Calculations on triclinic CuFe$_{2}$V$_{3}$O$_{12}$ (space group P$\bar{1}$, no. 2) with r2SCAN+U yield a largest atomic moment of 3.94 μB, a magnetisation of 0.00 T and a lead of parallel spins over the best other order of -11 meV per magnetic atom.

Calculations on tetragonal W$_{2}$MnB$_{2}$ (space group P4/mbm, no. 127) with r2SCAN yield a largest atomic moment of 2.43 μB, a magnetisation of 0.00 T, a size of the spin polarisation at Fermi level of 0.00 % and a lead of parallel spins over the best other order of -38 meV per magnetic atom.

With r2SCAN, we obtain for hexagonal TiCrC$_{2}$ (space group P6$_{3}$/mmc, no. 194) a largest atomic moment of 0.62 μB, a magnetisation of 0.00 T, a size of the spin polarisation at Fermi level of 0.00 % and a lead of parallel spins over the best other order of -5 meV per magnetic atom.

Calculations on monoclinic Tl$_{2}$MoF$_{5}$ (space group C2/c, no. 15) with r2SCAN+U yield a largest atomic moment of 1.73 μB, a magnetisation of 0.00 T and a lead of parallel spins over the best other order of -4 meV per magnetic atom.